Calculated properties

Formula & Case & Theory & Remark & Result \\
\hline
amorphous SiO2 of low density & reaction Si-O + H2O → Si-OH + H-O of one molecule with one Si-O bond, lowest found in a search over such bonds & r2SCAN+rVV10 & barely checked against measurements; the glass is a bond-switching model; probably about 0.2 eV too low, to judge by coupled cluster on molecules & transition-state energy (relative to the free gas and the empty glass) 0.39 eV \\
a-InGaZnO$_4$ obtained at a quenching rate of 270 K ps⁻¹ & O atom (bonded to 2 In, 1 Ga and 1 Zn; 3.52 Å from the defect) at an O vacancy (charge 0; the missing O was bonded to 3 In and 1 Ga; nearest metals In at 1.5 Å, In at 2.1 Å, In at 2.4 Å, Ga at 2.8 Å and In at 3.7 Å) & r2SCAN & not checked against measurements; a learned potential made the glass; with the core hole its sign may differ & initial-state O 1s binding-energy shift (relative to its element's mean in the defect-free film) -0.52 eV; initial-state O 1s binding-energy shift (relative to the same atom without the defect) 0.04 eV \\
reaction Ru(CH3)Cp(CO)2(g) + 8 CH3CH(CH3)OH(g) → Ru(s) + 8 CH3C(CH2)OH(g) + 2 CO(g) + 6 CH4(g) & - & ωB97M-V with measured sublimation enthalpies & this method missed its lab check & reaction enthalpy at 298 K 3.34 eV \\
dimerized Si(100) slab (2×1 reconstruction, one terminal H per dimer atom) & band of the bend of SiH bonded to three Si (mixed with the symmetric Si-C stretch of CH3 bonded to Si; 3 modes per cell) at the reacting site after the step Si-H* + SiMe3Cl → Si-SiMe3* + HCl, 1.2 nm² cell & PBEsol & not checked against measurements; the product may have lower forms & infrared intensity (per cell, field normal to the surface) 4.8 km/mol \\
amorphous HfO$_2$ surface with an OH density of 6.7 nm⁻² & bis(cyclopentadienyl)dimethylhafnium adsorbed on a full inhibitor layer of acetylacetone (enol) (bound by Hacac + OH* → C5H7O2* + H2O; 3.3 per nm²), less one molecule per cell,, 1.19 nm² cell & transition-state theory on optB88-vdW//r2SCAN+rVV10 & not checked against measurements; one patch of a glass that a learned potential made; with estimated vibrations & Arrhenius activation energy of molecular desorption (250 °C) 0.69 eV; log10 of the rate constant of molecular desorption in s⁻¹ (150 °C) 9.6; log10 of the rate constant of molecular desorption in s⁻¹ (250 °C) 11.2; log10 of the rate constant of molecular desorption in s⁻¹ (350 °C) 12.2 \\